First-principles data

Crystal  System  Theory  Remark  Result
ML HfOI2 (structure type: NbOI2)  optimized from a polar starting geometry  r²SCAN+rVV10  not checked against measurements; it has no polar well  Hf-O distance (Hf with 6 neighbors) 1.98 Å; Hf-I distance (Hf with 6 neighbors) 2.91 Å
gas-phase reaction Hf(MeCp)2(CH3)2 + Si(OH)(NH2)3 → Hf(OSi(NH2)3)(MeCp)(CH3)2 + MeCpH  second reactant: a molecular model of a silanol on nitride; surface modeled: silicon nitride; MeCpH: 1-methylcyclopentadiene  ωB97X-D3(BJ)  the new group bends back onto the metal, which a surface may not allow  Hf-O distance (new bond in the first product) 2.03 Å; Hf-O Mayer bond order (new bond in the first product) 0.85; Hirshfeld charge on the Hf in the first product 0.62 e
TS1 for Hf-O cleavage of HfF3-OHf(OH)3 (HfO2 cluster model) by aqueous F⁻  3 further explicit waters, etchant at 1 mol/L, a path on which the metal first binds the new group; at this point: Hf-F forms  B3LYP-D4/C-PCM  -  Hf-O distance (bond to the leaving group) 2.123 Å; magnitude of the imaginary frequency 92 cm-1; Hf-F distance (forming bond) 3.420 Å; angle between the forming bond and the bond to the leaving group 74 degrees
the first transition state in the aqueous cleavage of the Hf-O bond of HfF3-OSi(OH)3 (a cluster model of a silicate of Hf) by HCl  3 further explicit waters, etchant at 1 mol/L, its parts already together, a path on which the metal first binds the new group; at this point: Hf-Cl forms  B3LYP-D4/C-PCM  -  Hf-O distance (bond to the leaving group) 2.019 Å